- Ca₇Ge₂S₆ (R-3m, rhombohedral): r2SCAN+rVV10 calculated band gap 0.94 eV
- NaSnP(0001) surface (R-3m, rhombohedral): r2SCAN+rVV10 (remark: may be polar) surface energy 0.85 J/m2
- Ba₄GaON₃ (Pbca, orthorhombic): r2SCAN formation energy -1.11 eV/atom
- Sr₃LuInO₆(11-20) surface (R-3c, rhombohedral): r2SCAN ionization energy 3.90 eV
- ZnGaPS (Pca21): HSEsol net magnetic moment 0.00 μB/atom
- Sr₃SiO₅ (P4/ncc, tetragonal): HSE06 calculated least direct gap 5.58 eV
- FePd₈ (I4/mmm, tetragonal): r2SCAN bulk modulus 186 GPa
- Hf7Ta2C6Te3 (P63/mcm): r2SCAN bulk modulus 182 GPa
- Hf₂Ni₃ (Cmcm, orthorhombic): r2SCAN calculated band gap 0.00 eV
- Ti₂Mo₂SiB₆ (Cmmm, orthorhombic): PBEsol net magnetic moment 0.00 μB/atom
- RuMo2Te4 (P-1): r2SCAN+rVV10 density 7.57 g/cm³, energy above competing phases -31 meV/atom, cohesive energy 4.46 eV/atom
- Sr₂CuTeF₃ (P4/nmm, tetragonal): r2SCAN volume 18.8 Å³/atom
- InGaSb₂(120) surface (Pmc2₁, orthorhombic): r2SCAN+rVV10 surface energy 0.54 J/m2
- Ta₆NiPd (Pm-3, cubic): r2SCAN volume 16.8 Å³/atom
- Li₄SrCu₃F₁₂ (Im-3, cubic): r2SCAN volume 10.2 Å³/atom
- TiNbV₂O₉I (P4/n, tetragonal): r2SCAN+rVV10 density 3.89 g/cm³, cohesive energy 6.08 eV/atom
- IrCuGa₂ (Fm-3m, cubic): r2SCAN density 12.01 g/cm³, energy above competing phases 166 meV/atom, cohesive energy 4.39 eV/atom, states at Fermi level 0.37 per eV per atom
- Lu₅Ge₃ (P6₃/mcm, hexagonal): r2SCAN bulk modulus 84 GPa
- Ca3TeO6 (R-3): PBEsol density 4.09 g/cm³, energy above competing phases -74 meV/atom
- Mg₂Zr₃N₅ (Cmmm, orthorhombic): r2SCAN bulk modulus 220 GPa
- La16TbIr15O48 (P-1): r2SCAN density 9.72 g/cm³, energy above competing phases 80 meV/atom
- Y(BF₄)₃ (P3₁21, trigonal): r2SCAN calculated least direct gap 7.12 eV
- Li₂HfN₂ (P6₃mc, hexagonal): r2SCAN net magnetic moment 0.00 μB/atom
- CuZn2AlSe4 (I-42m), (001) surface: r2SCAN surface energy 0.57 J/m2